Compound	Method	Remark	log₁₀ of the forward rate constant k$_{f}$ (s⁻¹) at 200 °C	log₁₀ of the forward rate constant k$_{f}$ (s⁻¹) at 300 °C	log₁₀ of the forward rate constant k$_{f}$ (s⁻¹) at 400 °C	log10 of the site-normalized backward rate constant in s⁻¹ at unit coverages, 300 °C	log10 of the probability of reaction per surface impingement from the gas at 300 °C
elementary step Al(CH$_{3}$)ClF* → Al(CH$_{3}$)F* + Cl* at the Al/Ru-terminated (110) surface of RuAl	harmonic transition-state theory on r2SCAN+rVV10//rev-vdW-DF2	the same calculation in rev-vdW-DF2 missed its lab check on barriers; the slab's lower magnetic state isn't used	11.4	11.6	11.8	10.9	0.0